First-principles data

the aqueous reaction H2O + H16Ge10O2 (SMILES [OH][Ge]1([OH])[GeH]2[GeH2][GeH]3[GeH2][GeH]([GeH2]2)[GeH2][GeH]1[GeH2]3) → H18Ge10O3 (SMILES [OH][Ge]([OH])([OH])[GeH]1[GeH2][GeH]2[GeH2][GeH2][GeH2][GeH]([GeH2]2)[GeH2]1), undissociated molecules at 1 mol/L in pure water, no explicit solvent by r2SCAN-D4/SMD//B3LYP-D4 (remark: checked against only a few measurements) -> ΔG at 25 °C 16.5 kJ mol⁻¹
aqueous reaction with reactants Si(OH)₂(CH₃)(OSiH₃) and NH₂OH and products CH₄ and Si(OH)₂(ONH₂)(OSiH₃), undissociated solutes at 1 mol L⁻¹ in pure water, no explicit solvent molecules by ωB97M-V/SMD//B3LYP-D4 (remark: checked against only a few measurements) -> ΔG at 25 °C -86.0 kJ mol⁻¹, ΔE_elec of reaction -88.4 kJ mol⁻¹
aqueous reaction H15FSi10 (SMILES F[SiH]1[SiH]2[SiH2][SiH]3[SiH2][SiH]([SiH2]2)[SiH2][SiH]1[SiH2]3) + S(O)2(OH)(OOH) → H15FOSi10 (SMILES F[SiH]1O[SiH]2[SiH2][SiH]3[SiH2][SiH]([SiH2]2)[SiH2][SiH]1[SiH2]3) + H2SO4, undissociated solutes at 1 mol L⁻¹ in pure water, no explicit solvent molecules by PBE0-D3(BJ)/SMD//B3LYP-D4 (remark: checked against only a few measurements) -> ΔG at 25 °C -496.2 kJ mol⁻¹